crystal & system & theory & remark & reaction energy of the ligand's uptake [eV] \\
\hline
six-coordinate site of α-AlF$_{3}$(01$\bar{1}$2) & reaction Al(OH)* + F* + H2O(g) → Al(OH)2* + HF(g) at a top Al atom (originally bonded to 6 F), periodic surface cell, 1.92 nm² in area & RPBE//r²SCAN+rVV10 & not checked against measurements & 0.22 \\
fluorinated m-HfO$_{2}$($\bar{1}$11) with 18.3 F/nm² & reaction Hf(SCH3)* + F* + CH3SH(g) → Hf(SCH3)2* + HF(g) at a top Hf atom (originally bonded to 6 F; already out on the surface, 6.3 Å from its lattice site), after surface restructuring, in a cell of 1.31 nm² & HSE06-D3(BJ)//r²SCAN+rVV10 & not checked against measurements; includes a rearrangement of the surface; the surface has many rebuilt forms, and lower ones may exist; the surface is metastable, as it has a lower form & -0.26 \\